First-principles data

crystal & space group & system & method & remark & spin-spin contribution to the zero-field splitting D [MHz] & magnitude of the zero-field splitting parameter E (spin-spin contribution only) [MHz] \\
\hline
α-Al2O3 & R-3c & C on O's site next to C on O's site, charge 0, spin 1, about C1 symmetry & r2SCAN on HSE06 geometries & such values missed their lab check; not corrected for spin contamination; values under 150 MHz may be the supercell's & 8491 & 77 \\
h-BN & P63/mmc & Be on B's site next to C on N's site, at the measured lattice, charge 0, spin 1, about C2v symmetry & DFT-HSE06 & such values missed their lab check; the ground state is unsure; not corrected for spin contamination; values under 150 MHz may be the supercell's & 19186 & 9 \\
diamond cubic Si & Fd-3m & Bi-vacancy complex (VSi–BiSi), q = -1, S = 1, approx. C3v & DD-PBE0 on HSE06 geometries & such values missed their lab check; not corrected for spin contamination & 479 & 0.00 \\
zinc blende InP & - & vacancy–S complex (VIn–SP), defect charge 0, total spin 1, approximate point group Cs & PBEsol on HSE06 geometries & such values missed their lab check; the ground state is unsure; not corrected for spin contamination; values under 150 MHz may be the supercell's & -714 & 137 \\